{"formula": "ZrSn", "sg": "Fm-3m", "xc": "r2SCAN+rVV10", "mean atomic volume [A^3/atom]": 24.7}
{"formula": "HfFe4As2", "sg": "P42/mnm, No. 136", "xc": "PBEsol+DMFT at 600 K with a fixed double counting, paramagnetic", "paramagnetic DMFT band gap [eV]": 0.0, "DMFT mass enhancement": 2.70, "γ per formula unit (DMFT) [mJ/(mol K²)]": 111.6, "maximum instantaneous local moment along a single axis (DMFT) [Bohr magnetons]": 2.10, "largest persistent on-site moment along one axis in the paramagnetic DMFT solution [Bohr magnetons]": 1.20}
{"formula": "CuMg9O10", "sg": "C2/m", "xc": "the RPA on the spins' coupling (on r2SCAN+U's orbitals)", "RPA energy difference ΔE = E(AFM) − E(FM) [meV per magnetic atom]": 1}
{"formula": "CaMnC", "sg": "P4/nmm, No. 129", "case": "double counting: fixed, kelvin: 600", "xc": "r2SCAN+DMFT at 600 K with a fixed double counting", "proportion of states on the magnetic ions at the poorer edge of the DMFT band gap, defined as 0 if the gap is absent or set by a broad band [%]": 0.00}